DFT results

[HSE06+D3(BJ)//r2SCAN+rVV10] a single Mo adatom on Si(100)-(2×1), with one F on each dimer atom, including any reaction with the surface (remark: the same calculation in r2SCAN+rVV10 missed its lab check; an atom lies within the surface; it reacts with the surface, and a lower structure may well be missing): Eb = E_slab + E_atom − E_slab+atom = 2.77 eV